DFT results

Formula  Case  Functional  Remark  Quadrupole coupling C_Q of ¹⁷O [MHz]
amorphous In-Zn oxide (In:Zn = 2:1)  O atom (bonded to 2 In and 1 Zn at 1.97 to 2.21 Å), defect-free, quenched sample 1  r2SCAN with semicore states  such values missed their lab check; a learned potential made the glass  -1.99